Compound & Symmetry & System & Functional & Surface formation energy [J/m2] \\
\hline
(011) Ti4NiC2 surface & No. 63 & spin-restricted & r2SCAN & 2.50 \\